Calculated properties

Compound  Symmetry  Theory  Result
GaAl2B2N5  Cm  DFT-r2SCAN  mean nearest-neighbour (NN) distance of aluminum for a coordination number of 4 1.863 Å
AlGa4Sb2As3  Cm  DFT-r2SCAN  mean nearest-neighbour (NN) distance of aluminum for a coordination number of 4 2.526 Å; mean nearest-neighbour (NN) distance of gallium for a coordination number of 4 2.542 Å
Al2S3  Cc  DFT-r2SCAN  mean nearest-neighbour (NN) distance of aluminum for a coordination number of 4 2.268 Å